Calculated properties

MS-PBEl run on CrFePd₅Pt (Amm2, #38) (remark: doubtful: it includes the strain energy of another functional's geometry) finished: energy relative to the composition-weighted average of CrFePt₆ and CrFePd₆ in their P4/mmm forms = -8.848 meV atom⁻¹